Simulation summary

formula & space group & functional & remark & result & measured \\
\hline
film of Mg(0001) [P6₃/mmc] on Li₂CeN₂(0001) [P3̄m1] & - & r²SCAN+rVV10 & - & shortest film–substrate distance 2.16 Å; interface dipole potential 2.14 eV & - \\
NaCl(100) [Fm3̄m]/ScF₃(100) [Pm3̄m] heterojunction & - & r²SCAN+rVV10 with HSE06 band edges & - & valence band offset (film relative to the substrate) 2.44 eV; conduction band offset (film relative to the substrate) 0.330 eV & - \\
film of ZnIn₂Se₄(100) [I4̄] on GaAs(100) [F4̄3m], coincidence cell 2 & - & r²SCAN+rVV10 & - & shortest film–substrate distance 2.44 Å & - \\
Al on Ge(111) & - & r²SCAN & - & interfacial energy 0.821 J/m² & - \\
monoclinic TlIn₅S₆ & #11 & HSE & - & valence-band N_v*K* at the HSE06 level 1.6; m_h* in the lightest direction (HSE06) 0.34 m0; largest eigenvalue of the HSE06 hole effective mass tensor 2.33 m0; minimum vertical separation between the two highest valence bands near the VBM (HSE06) 0.26 eV; assured N_v*K* for holes (HSE06) 1.6; assured hole DOS mass m_dh calculated with the HSE06 hybrid functional 0.70 m0 & - \\
PbZrO3/Ba0.5Sr0.5ZrO3 on PbZrO3(001) & - & a dielectric-dependent hybrid + SOC & this method failed a lab check: barrier for electrons & conduction band offset (second layer relative to the first layer) 0.873 eV & - \\
film of HfSi(001) [Pnma] on Au(111) [Fm3̄m] & - & r²SCAN+rVV10 & - & work of separation 2.95 J/m²; shortest film–substrate distance 2.41 Å; contact potential difference (CPD) -1.47 eV & - \\
SrRuO₃(010) [Pnma] contact on Ba₂ZnO₃(001) [C2/c] & - & r²SCAN+rVV10 with HSE06 band edges & this method failed a lab check: a barrier's change between two metals on one substrate & electron Schottky barrier 1.57 eV; hole Schottky barrier 2.90 eV & - \\
Lu(0001) [P6₃/mmc] contact on Ba₃Nb₂O₈(0001) [R3̄m] & - & r²SCAN+rVV10 with HSE06 band edges & this method failed a lab check: a barrier's change between two metals on one substrate & electron Schottky barrier 1.54 eV; hole Schottky barrier 4.65 eV & - \\
Ti₃Sn/a-ZrO₂ stack & - & r²SCAN with HSE06 band edges & a learned potential made the glass; doubtful & hole Schottky barrier 4.09 eV & - \\
Fm-3m Al(100) on P4/mmm K2PtCl4(111) & - & r²SCAN+rVV10 & - & shortest film–substrate distance 2.29 Å; interface dipole potential 0.348 eV & - \\
BaHfN₂(001) [P4/nmm]/SrZrO₃(010) [Pnma] heterojunction & - & r²SCAN+rVV10 with HSE06 band edges & - & valence band offset (film relative to the substrate) 1.80 eV; conduction band offset (film relative to the substrate) -1.36 eV & - \\
BaMg₂Sb₂(0001) [P3̄m1]/SrF₂(111) [Fm3̄m] heterojunction, coincidence cell 3 & - & r²SCAN+rVV10 with HSE06 band edges & - & valence band offset (film relative to the substrate) 6.59 eV; conduction band offset (film relative to the substrate) -1.31 eV & - \\
film of ZnO(0001)A [P6₃mc] on SnS₂(0001) [P3̄m1] & - & r²SCAN+rVV10 & - & work of separation 0.534 J/m²; shortest film–substrate distance 1.59 Å; interface dipole potential -0.665 eV & - \\
Fm-3m TiN(100) on C2/c SnNb2O6(001) & - & r²SCAN+rVV10 with HSE06 band edges & this method failed a lab check: a barrier's change between two metals on one substrate & electron Schottky barrier 0.303 eV; hole Schottky barrier 2.18 eV & - \\
Cu(100) [Fm3̄m] contact on GaN(112̄0) [P6₃mc] & - & r²SCAN+rVV10 with HSE06 band edges & this method failed a lab check: a barrier's change between two metals on one substrate & electron Schottky barrier 1.15 eV; hole Schottky barrier 2.05 eV & Cu on GaN: Schottky barrier for electrons = 1.15 eV (film, 5e+17 carriers per cm³, 298 K, n-type, sputtered Cu, ideality factor 1.2, I-V) \\
Fm-3m ScN(100) on Fm-3m BaS(100) & - & r²SCAN+rVV10 with HSE06 band edges & - & valence band offset (film relative to the substrate) 1.46 eV; conduction band offset (film relative to the substrate) -0.678 eV & - \\
interface of InAs with InP₀.₅₆₂₅Sb₀.₄₃₇₅ on GaSb(001) & - & HSE06 + SOC & - & conduction band offset (second layer relative to the first layer) 0.472 eV; valence band offset (first layer relative to the second layer) -0.222 eV; calculated bandgap of the first layer 0.263 eV; calculated bandgap of the second layer 0.513 eV & - \\
film of CuCl(110) [F4̄3m] on SnO₂(100) [P4₂/mnm] & - & r²SCAN+rVV10 & - & work of separation 0.714 J/m²; shortest film–substrate distance 1.90 Å; interface dipole potential -1.07 eV & - \\
cubic LiMg₂Ga & #225 & r²SCAN & - & shear modulus G 31 GPa; modulus of elasticity in tension 75 GPa & - \\
tetragonal Hf₂Si & #140 & r²SCAN with HSE06's edges & - & n-type Schottky barrier height on GaN(101̄0) (r2SCAN with HSE06 band edges) 0.85 eV; p-type Schottky barrier height on GaN(101̄0) (r2SCAN with HSE06 band edges) 2.34 eV & - \\
film of Cu₃VSe₄(110) [P4̄3m] on Na₂PtO₂(001) [Immm] & - & r²SCAN+rVV10 & - & work of separation 0.965 J/m²; shortest film–substrate distance 1.84 Å; interface dipole potential 0.788 eV & - \\
Li₂PdO₂(001) [Immm]/CaCd₂P₂(0001) [P3̄m1] heterojunction & - & r²SCAN+rVV10 with HSE06 band edges & - & valence band offset (film relative to the substrate) -1.64 eV; conduction band offset (film relative to the substrate) -0.00785 eV & - \\
Sn(100) on Sn-terminated 211 MAX-structured Ti₂SnC(0001) & - & r²SCAN+rVV10 & - & work of separation 1.27 J/m²; adhesion energy W_ad (capped at twice the metal's surface energy) 1.19 J/m²; wetting angle 0 °; interface spacing 2.84 Å & - \\
film of Ni₃S₂(011̄2) [R32] on CsCl(110) [Pm3̄m] & - & r²SCAN+rVV10 & this method failed a lab check: work of separation & work of separation 0.710 J/m² & - \\
tetragonal MgSnP₂ & #122 & r²SCAN & - & E_form -0.41 eV/atom & - \\
film of LaOF(100) [P4/nmm] on AlInAs₂(100) [P4̄m2] [zincblende (110)] & - & r²SCAN+rVV10 & - & work of separation 1.85 J/m²; shortest film–substrate distance 1.77 Å; interface dipole potential -2.66 eV & - \\
Cs2GeO2Se & P-1 & r²SCAN+rVV10 & - & total magnetic moment per atom 0.00 μB/atom & - \\
Fm-3m TmN(100) on C2/c ZnSiO3(110) & - & r²SCAN+rVV10 & - & work of separation 1.05 J/m²; shortest film–substrate distance 2.03 Å; interface dipole potential -1.31 eV & - \\
film of Zn(0001) [P6₃/mmc] on La₂O₃(0001) [P3̄m1], coincidence cell 2 & - & r²SCAN+rVV10 & - & shortest film–substrate distance 2.20 Å; interface dipole potential 1.40 eV & - \\
WSi₂ contact to SiGe(110) & - & r²SCAN & - & interfacial energy 1.81 J/m² & - \\
Pm-3m SrTl(111) on Cmc21 Zn2PN3(100) & - & r²SCAN+rVV10 & - & shortest film–substrate distance 2.53 Å; interface dipole potential -1.75 eV & - \\